We ran DFT (r2SCAN) on the Ru<sub>Cr</sub> defect in cubic Laves phase Cr<sub>2</sub>Nb (1 in 16) and found that its ΔE<sub>sub</sub> is -0.47 eV. We ran DFT (LDA) on the Sb<sub>Te</sub> defect (next to 3 Pb and 3 Sn) in SnPb<sub>3</sub>Te<sub>4</sub> (space group R-3m) (1 in 16) (remark: doubtful: it includes the strain energy of another functional's geometry) and found that its ΔE<sub>sub</sub> is 0.99 eV. We ran hybrid DFT (HSE06) on Nb substituting for Co in C15 TiCo2 (space group Fd-3m) (1 in 16) and found that its ΔE<sub>sub</sub> is -0.67 eV. When the Se<sub>N</sub> defect in pyrite-type GeN<sub>2</sub> (1 in 16) is calculated with SevenNet-l3i5 (machine-learned potential), the ΔE<sub>sub</sub> is 3.06 eV. When Sc substituting for Ca in Sr3Ca2Sb3 (space group P63/mcm) (1 in 8) is calculated with r2SCAN+SOC, the ΔE<sub>sub</sub> is 1.28 eV. When P substituting for C in Ti2C (space group I41/amd) (1 in 8) is calculated with MACE-MPA-0 (machine-learned potential), the ΔE<sub>sub</sub> is 0.70 eV. We ran DFT (r2SCAN) on the Bi<sub>Pb</sub> defect (site 2 of 3) in HgSn<sub>2</sub>Pb<sub>3</sub>Te<sub>6</sub> (space group Pm) (1 in 6) and found that its ΔE<sub>sub</sub> is 0.54 eV. When the Ti<sub>Cr</sub> defect (14-fold site) in A15 chromium metal (1 in 32) is calculated with DFT (r2SCAN), the ΔE<sub>sub</sub> is 0.28 eV. When the Zn<sub>Al</sub> defect in AlLuB<sub>2</sub>O<sub>6</sub> (space group R-3) (1 in 4) is calculated with PET-OMat-S (machine-learned potential), the ΔE<sub>sub</sub> is 5.50 eV. When Sb substituting for Mo in NbMoCN (space group P-6m2) (1 in 8) is calculated with PET-OMat-S (machine-learned potential), the ΔE<sub>sub</sub> is 4.94 eV. When the Te<sub>P</sub> defect in ordered SrPd<sub>2</sub>P<sub>0.5</sub>Sb<sub>1.5</sub> (space group P-4m2) (1 in 4) is calculated with hybrid DFT (HSE06), the ΔE<sub>sub</sub> is -0.62 eV. When the Br<sub>I</sub> defect in Cu<sub>2</sub>AgI<sub>4</sub> (space group I-4) (1 in 20) is calculated with r2SCAN+SOC (remark: doubtful: it includes the strain energy of another functional's geometry), the ΔE<sub>sub</sub> is -0.23 eV. When the Sb<sub>Se</sub> defect (next to 2 Bi, 1 La and 3 Li) in BiLaLi<sub>2</sub>Se<sub>4</sub> (space group P2/m) (1 in 16) is calculated with PET-OMat-S (machine-learned potential), the ΔE<sub>sub</sub> is 2.08 eV. We ran DFT-PBEsol on the Re<sub>Pd</sub> defect (site 1 of 2) in D022 Pd<sub>3</sub>Ta (1 in 27) and found that its ΔE<sub>sub</sub> is 1.52 eV. We ran DFT-PBEsol on the Sb<sub>N</sub> defect (site 2 of 2) in wurtzite-derived zinc silicon nitride (1 in 16) and found that its ΔE<sub>sub</sub> is 6.74 eV. When the P<sub>S</sub> defect (site 1 of 4) in Mo<sub>3</sub>TiS<sub>4</sub>Se<sub>4</sub> (space group P3m1) (1 in 16) is calculated with DFT (LDA) (remark: doubtful: it includes the strain energy of another functional's geometry), the ΔE<sub>sub</sub> is 1.65 eV. When the Ga<sub>Cd</sub> defect (next to 4 S) in ordered Cd<sub>0.25</sub>Zn<sub>0.75</sub>S<sub>0.75</sub>Se<sub>0.25</sub> (space group P3m1) (1 in 8) is calculated with DFT-PBEsol, the ΔE<sub>sub</sub> is 0.85 eV. When the C<sub>O</sub> defect (next to 1 Rh) in Rh<sub>2</sub>CaBa<sub>3</sub>O<sub>9</sub> (space group P-3m1) (1 in 18) is calculated with r2SCAN+rVV10 (remark: doubtful: it includes the strain energy of another functional's geometry), the ΔE<sub>sub</sub> is 5.64 eV. We ran PET-MAD-S 1.6 (machine-learned potential) on W substituting for Sc in ScTa2Al4 (space group I4/mmm) (1 in 4) and found that its ΔE<sub>sub</sub> is 2.78 eV. When the Bi<sub>Se</sub> defect (site 3 of 4) in ordered Hf<sub>0.75</sub>Ti<sub>0.25</sub>SeTe (space group P3m1) (1 in 12) is calculated with rVV10, the ΔE<sub>sub</sub> is 2.62 eV. We ran DFT (r2SCAN) on the Pd<sub>Ni</sub> defect (site 3 of 3) in Ni<sub>4</sub>CoO<sub>8</sub> (space group C2/m) (1 in 8) (remark: doubtful: two programs disagree under PBEsol) and found that its ΔE<sub>sub</sub> is 1.81 eV. We ran DFT-PBEsol on In substituting for Ru in RuIrCo (space group I4mm) (1 in 9) and found that its ΔE<sub>sub</sub> is 0.52 eV. We ran rVV10 on Ca substituting for Sn in 4H-SnS2 (space group P63mc) (1 in 8) and found that its ΔE<sub>sub</sub> is -0.64 eV. When the Cu<sub>Ge</sub> defect in tetragonal germanium oxide (1 in 8) is calculated with DFT (r2SCAN) (remark: doubtful), the ΔE<sub>sub</sub> is 5.36 eV.